{"formula": "La₂PbHfO₆", "sg": "No. 148", "xc": "DFT-r2SCAN", "me* [m_e]": 1.93}
{"formula": "Li₈CoO₆", "sg": "No. 185", "xc": "DFT-PBE", "remark": "doubtful", "magnetic moment per atom [μ_B/atom]": 0.07}
{"formula": "Bi₂Te₂Se", "case": "isolated sheet", "xc": "DFT-PBE", "directional harmonic mean hole mass ⟨1/mh*⟩⁻¹ [m_e]": 0.363}
{"formula": "Sr₂RuPbO₆", "sg": "No. 87", "xc": "DFT-HSE06", "calculated band gap [eV]": 0.00}
{"formula": "ilmenite silver bismuthate", "xc": "rSCAN", "remark": "doubtful", "electronic DOS in a window of about ±0.2 eV centered on the Fermi energy [states/eV per atom]": 0.197}
{"formula": "KCuH₃", "sg": "No. 140", "case": "+3% biaxial strain in the (001) plane, other dimensions held", "xc": "PET-OMAD-S (machine-learned potential)", "remark": "without LO-TO splitting", "maximum zone-center phonon frequency (no LO-TO splitting) [cm⁻¹]": 1609}
{"formula": "TaVN₂", "sg": "No. 123", "xc": "optB88-vdW", "average volume per atom [Å³ per atom]": 10.0}
{"formula": "zinc tin nitride", "sg": "No. 160", "case": "+1% biaxial strain in the (0001) plane", "xc": "PET-OMAD-S (machine-learned potential)", "average volume per atom [Å³ per atom]": 13.7}
{"formula": "NaSc₂AgO₄", "sg": "No. 12", "xc": "DFT-PBE", "density [g/cc]": 4.700, "mean nearest-neighbour distance [angstrom]": 2.182, "lattice parameter a [angstrom]": 11.65, "b-axis lattice constant [angstrom]": 3.226, "unit-cell edge length c [angstrom]": 5.543, "β (conventional cell) [°]": 105.1}
{"formula": "Na3LiS4", "sg": "P-3m1", "case": "-2.4% biaxial strain in the (0001) plane", "xc": "GW (G0W0@PBE)", "calculated band gap [eV]": 2.71}
{"formula": "ordered SbBrCl₀.₅I₁.₅", "case": "isolated sheet", "xc": "PBE+D3", "remark": "doubtful", "E_vac − E_CBM [eV]": 3.99}
{"formula": "ordered Sn₀.₈₇₅Si₀.₁₂₅", "sg": "No. 8", "xc": "MACE-MPA-0 (machine-learned potential)", "average volume per atom [Å³ per atom]": 33.3}